Simulation summary

hexagonal Sb₂Te (P-3m1) by r2SCAN+D4 => mean interband contribution to Im ε between 800 and 2500 nm 43.4
BaPt₂SnBi (P2₁/m) by DFT (r2SCAN) => mean interband contribution to Im ε between 800 and 2500 nm 35.3, spectrally averaged (700–1350 nm) volume-normalised absorption of a small nanosphere in water 5.6 μm² per μm³, spectrally averaged (400–700 nm) volume-normalised absorption of a small nanosphere in water 22.7 μm² per μm³
TaVC (P2/m) by r2SCAN+rVV10 => mean interband contribution to Im ε between 800 and 2500 nm 38.6, spectrally averaged (700–1350 nm) volume-normalised absorption of a small nanosphere in water 4.9 μm² per μm³, spectrally averaged (400–700 nm) volume-normalised absorption of a small nanosphere in water 12.1 μm² per μm³
Ag₂ZnSnTe₃Se (Cm), wavelength: 633, thickness: 10 by DFT-PBEsol => mean interband contribution to Im ε between 800 and 2500 nm 7.6
Ti₅Si₃C (P6₃/mcm) by DFT (r2SCAN) => mean interband contribution to Im ε between 800 and 2500 nm 27.3, spectrally averaged (700–1350 nm) volume-normalised absorption of a small nanosphere in water 5.0 μm² per μm³, spectrally averaged (400–700 nm) volume-normalised absorption of a small nanosphere in water 12.9 μm² per μm³
Sc₄Sb₃Se (Cmmm) by DFT (r2SCAN) => mean interband contribution to Im ε between 800 and 2500 nm 8.7, spectrally averaged (700–1350 nm) volume-normalised absorption of a small nanosphere in water 6.5 μm² per μm³, spectrally averaged (400–700 nm) volume-normalised absorption of a small nanosphere in water 13.3 μm² per μm³
Pd5Ga2Ge (Pbam) by DFT (r2SCAN) => mean interband contribution to Im ε between 800 and 2500 nm 41.6, spectrally averaged (700–1350 nm) volume-normalised absorption of a small nanosphere in water 6.1 μm² per μm³, spectrally averaged (400–700 nm) volume-normalised absorption of a small nanosphere in water 21.1 μm² per μm³
Sr3GaGe3 (C2/m) by DFT (r2SCAN) => mean interband contribution to Im ε between 800 and 2500 nm 18.1, spectrally averaged (700–1350 nm) volume-normalised absorption of a small nanosphere in water 5.7 μm² per μm³, spectrally averaged (400–700 nm) volume-normalised absorption of a small nanosphere in water 12.3 μm² per μm³